Relaxed structures from a DFT study of Na on Sr's site next to interstitial H in SrTiO3 (I4/mcm)

They can include metastable forms, forms that only their symmetry keeps from distorting, and reference structures, such as a clean host or a free molecule. Many lattices were held, and may come from another functional. Learned potentials proposed many of the starting structures, and made any amorphous part.

A supercell with the defect (1 H, 1 Na, 42 O, 13 Sr and 14 Ti atoms), relaxed in r2SCAN:
71
Lattice="2.7589 8.2767 3.9129 -8.2767 2.7589 3.9128 0.0001 -5.5178 7.8257" pbc="T T T"
O 0.17 -0.183 1.921
Sr -0.024 2.745 1.997
O -1.372 1.371 3.716
O 1.417 6.827 3.844
O -1.41 -1.402 3.917
Ti -0.045 0.02 3.944
O -4.137 1.319 3.906
Ti -2.759 2.759 3.947
O -1.434 4.143 3.893
Ti -8.16 2.654 3.978
O -4.215 4.062 4.028
O 1.33 4.079 4.019
Ti 0.006 5.562 4.002
O -5.666 0.087 5.834
O -0.114 0.08 5.821
O -2.672 2.631 5.823
O -5.647 5.582 5.829
O -0.113 5.591 5.841
O -2.667 8.124 5.842
Sr 0.006 -2.766 5.887
Sr -2.745 0.025 5.894
Sr -0.006 2.749 5.894
Sr -5.488 2.758 5.922
Sr -2.75 5.493 5.911
Na -0.124 8.118 6.331
O -4.118 -1.358 7.593
O -4.118 4.139 7.649
O 1.39 4.128 7.641
O -4.105 9.65 7.603
O -1.336 -1.507 7.765
O -4.191 1.381 7.79
O 1.326 1.381 7.8
O -6.888 4.079 7.792
O -1.36 4.067 7.792
O -4.19 6.898 7.794
Ti -2.846 -2.653 7.877
Ti -5.563 0.037 7.885
Ti 0.014 -0.019 7.876
O -1.436 1.291 7.917
Ti -2.769 2.76 7.883
Ti -5.533 5.519 7.884
Ti 0.038 5.482 7.899
Ti -2.707 8.23 7.896
O -1.499 -4.279 8.008
O -6.937 1.312 7.964
O -1.43 6.821 7.985
O -2.899 -2.597 9.737
O -5.416 -0.158 9.741
O 0.078 -0.148 9.728
Sr -0.009 2.714 9.732
O -2.869 2.823 9.741
O -5.433 5.383 9.747
Sr -5.493 -2.784 9.821
Sr -2.761 0.027 9.836
Sr -5.518 2.763 9.819
O 0.107 5.341 9.757
Sr -2.785 5.488 9.808
Sr -5.538 8.25 9.827
O -6.865 1.387 11.538
O -1.363 1.379 11.521
O -7.012 -1.359 11.701
O -4.119 1.308 11.715
O -1.437 4.167 11.697
O -4.12 6.834 11.704
Ti -5.508 0.01 11.792
Ti -2.689 2.75 11.833
Ti -5.493 5.491 11.811
O -4.183 4.074 11.855
H 0.592 3.352 12.175
Sr -5.514 2.715 13.721
O -5.644 5.608 13.661

A supercell with the defect (1 H, 1 Na, 42 O, 13 Sr and 14 Ti atoms), relaxed in HSE06:
71
Lattice="2.7589 8.2767 3.9129 -8.2767 2.7589 3.9128 0.0001 -5.5178 7.8257" pbc="T T T"
O 0.149 -0.168 1.916
Sr -0.013 2.754 2.003
O -1.365 1.376 3.748
O 1.404 6.822 3.849
O -1.423 -1.409 3.913
O -4.141 1.304 3.913
O -1.451 4.138 3.888
Ti -0.027 0.041 3.956
Ti -8.149 2.662 3.987
Ti -2.746 2.779 3.955
O -4.225 4.049 4.005
O 1.323 4.072 3.991
Ti 0.021 5.573 4.008
O -5.655 0.05 5.827
O -0.104 0.045 5.816
O -2.691 2.644 5.818
O -5.639 5.556 5.823
O -0.1 5.553 5.832
O -2.705 8.141 5.83
Sr 0.017 -2.757 5.893
Sr -2.736 0.033 5.904
Sr -5.482 2.766 5.93
Sr 0.005 2.759 5.9
Sr -2.738 5.506 5.923
Na -0.095 8.137 6.328
O -4.118 -1.364 7.624
O -4.112 9.649 7.629
O -4.12 4.135 7.672
O 1.383 4.126 7.669
O -1.347 -1.513 7.769
O -4.204 1.374 7.781
O 1.312 1.377 7.791
O -6.895 4.066 7.799
O -1.368 4.053 7.796
O -4.203 6.889 7.791
Ti -2.835 -2.641 7.886
Ti 0.027 -0.007 7.882
Ti -5.552 0.051 7.889
O -6.943 1.297 7.93
O -1.444 1.285 7.891
Ti -2.756 2.773 7.885
Ti -5.517 5.54 7.89
Ti 0.057 5.495 7.906
O -1.445 6.812 7.946
Ti -2.686 8.243 7.9
O -1.508 -4.285 7.977
O -2.895 -2.621 9.734
O -5.441 -0.14 9.735
O 0.055 -0.129 9.721
Sr -0.003 2.719 9.721
O -2.862 2.798 9.733
O -5.459 5.398 9.74
O 0.08 5.358 9.749
Sr -5.487 -2.777 9.83
Sr -2.753 0.034 9.838
Sr -5.509 2.771 9.827
Sr -2.774 5.496 9.811
Sr -5.527 8.258 9.841
O -1.368 1.377 11.548
O -6.869 1.385 11.566
O -7.024 -1.368 11.692
O -4.127 1.293 11.712
O -1.448 4.16 11.694
O -4.126 6.82 11.708
Ti -5.493 0.018 11.798
Ti -2.675 2.761 11.833
O -4.194 4.068 11.821
Ti -5.474 5.498 11.815
H 0.588 3.346 12.145
Sr -5.503 2.724 13.724
O -5.635 5.574 13.652

A supercell with the defect (1 H, 1 Na, 42 O, 13 Sr and 14 Ti atoms), relaxed in PBEsol:
71
Lattice="2.7589 8.2767 3.9129 -8.2767 2.7589 3.9128 0.0001 -5.5178 7.8257" pbc="T T T"
O 0.188 -0.208 1.921
Sr -0.023 2.747 2.007
O -1.373 1.371 3.694
O 1.408 6.838 3.836
O -1.401 -1.412 3.922
O -4.146 1.328 3.903
O -1.431 4.14 3.888
Ti -0.042 0.026 3.954
Ti -8.158 2.654 3.986
Ti -2.758 2.764 3.956
O 1.334 4.084 4.038
Ti 0.004 5.564 4.006
O -4.211 4.067 4.053
O -5.687 0.108 5.833
O -0.13 0.103 5.82
O -2.655 2.612 5.822
O -5.666 5.605 5.826
O -0.129 5.6 5.838
O -2.661 8.101 5.839
Sr 0.005 -2.766 5.894
Sr -2.741 0.03 5.905
Sr -5.487 2.757 5.932
Sr -0.005 2.753 5.901
Sr -2.747 5.495 5.922
Na -0.113 8.121 6.327
O -4.125 -1.363 7.557
O -4.121 4.136 7.616
O 1.385 4.119 7.611
O -4.113 9.643 7.571
O -1.34 -1.503 7.754
O -4.187 1.376 7.788
O 1.329 1.377 7.798
O -6.891 4.081 7.782
O -1.363 4.068 7.785
O -4.188 6.894 7.794
Ti -2.846 -2.649 7.882
Ti -5.562 0.037 7.894
Ti 0.017 -0.021 7.881
O -1.433 1.293 7.938
Ti -2.77 2.764 7.889
Ti -5.53 5.521 7.891
Ti 0.041 5.48 7.909
Ti -2.707 8.233 7.906
O -1.489 -4.268 8.024
O -6.931 1.317 7.991
O -1.428 6.822 8.005
O -2.918 -2.573 9.736
O -5.398 -0.186 9.738
O 0.097 -0.171 9.725
Sr -0.009 2.709 9.722
O -2.886 2.842 9.739
O -5.418 5.359 9.744
Sr -5.491 -2.784 9.832
Sr -2.765 0.03 9.843
Sr -5.516 2.765 9.828
O 0.12 5.315 9.754
Sr -2.783 5.487 9.818
Sr -5.537 8.249 9.838
O -6.869 1.382 11.502
O -1.368 1.374 11.489
O -7.008 -1.363 11.7
O -4.125 1.313 11.704
O -1.427 4.16 11.699
O -4.127 6.839 11.693
Ti -5.509 0.013 11.799
Ti -2.689 2.749 11.839
Ti -5.492 5.492 11.818
O -4.176 4.077 11.872
H 0.579 3.346 12.14
Sr -5.512 2.717 13.731
O -5.658 5.625 13.658

A supercell with the defect (1 H, 1 Na, 42 O, 13 Sr and 14 Ti atoms), relaxed in RPBE:
71
Lattice="2.7589 8.2767 3.9129 -8.2767 2.7589 3.9128 0.0001 -5.5178 7.8257" pbc="T T T"
O 0.193 -0.211 1.924
Sr -0.027 2.742 1.998
O -1.373 1.372 3.676
O 1.42 6.83 3.841
O -1.405 -1.401 3.92
Ti -0.052 0.02 3.947
O -4.133 1.324 3.903
O -1.432 4.15 3.895
Ti -8.165 2.65 3.982
Ti -2.764 2.754 3.951
Ti -0.002 5.562 4.008
O -4.217 4.063 4.067
O 1.331 4.082 4.06
O -5.69 0.118 5.835
O -0.138 0.112 5.823
O -2.642 2.606 5.824
O -5.673 5.614 5.831
O -0.137 5.634 5.844
O -2.623 8.098 5.844
Sr 0.005 -2.768 5.886
Sr -2.745 0.023 5.89
Sr -0.01 2.746 5.893
Sr -5.492 2.753 5.922
Sr -2.753 5.489 5.908
Na -0.111 8.125 6.291
O -4.113 -1.354 7.553
O -4.116 4.142 7.61
O 1.393 4.129 7.596
O -4.103 9.653 7.562
O -1.322 -1.518 7.763
O -4.189 1.384 7.791
O 1.326 1.387 7.799
O -6.884 4.081 7.788
O -1.355 4.068 7.786
O -4.187 6.904 7.79
Ti -2.849 -2.657 7.88
Ti -5.567 0.033 7.89
Ti 0.011 -0.027 7.88
Ti -2.776 2.759 7.886
Ti -5.537 5.516 7.889
Ti 0.037 5.477 7.904
Ti -2.709 8.226 7.901
O -6.933 1.317 8.003
O -1.438 1.285 7.952
O -1.426 6.821 8.027
O -1.511 -4.29 8.061
O -2.92 -2.568 9.74
O -5.386 -0.187 9.743
O 0.109 -0.176 9.73
Sr -0.013 2.709 9.722
O -2.891 2.854 9.743
O -5.401 5.356 9.748
Sr -5.496 -2.785 9.818
Sr -2.766 0.026 9.835
Sr -5.519 2.761 9.816
O 0.138 5.308 9.759
Sr -2.785 5.484 9.81
Sr -5.539 8.246 9.821
O -6.856 1.394 11.496
O -1.354 1.388 11.481
O -7.02 -1.347 11.706
O -4.11 1.309 11.716
O -1.434 4.173 11.701
O -4.114 6.834 11.701
Ti -5.514 0.009 11.796
Ti -2.691 2.745 11.84
Ti -5.499 5.488 11.817
O -4.182 4.073 11.898
H 0.564 3.326 12.155
Sr -5.52 2.714 13.722
O -5.673 5.643 13.664
